Calculated properties

aluminum sulfide (space group R-3c, no. 167); PBE; min. optical phonon freq. at Γ (imag. as negative) 163.1 cm-1
zinc-blende aluminum arsenide (space group F-43m, no. 216), -4.5% biaxial strain in the (110) plane; PBE; static dielectric constant ε0 11.3; vs measured: unstrained AlAs (zincblende, F-43m): static permittivity 10.1 (300 K)
SnSi5 (space group P21/m, no. 11), +2% biaxial strain in the (001) plane; r2SCAN+rVV10; atomic volume 22.8 A^3/atom
ZrNbN2 (space group P4/mmm, no. 123); PBEsol; atomic volume 11.1 A^3/atom